the orthorhombic ordered W0.6Mo0.4(010) surface (space group Fmmm) (8.9 Å slab) was studied in SevenNet-l3i5 (machine-learned potential), where its E_surf equals 3.0 J/m2.
Within PBE, the (110) surface plane of hieratite (F6K2Si) (8.6 Å slab) (remark: doubtful: it includes the strain energy of another functional's geometry) is found to have an E_surf of 0.4 J/m2.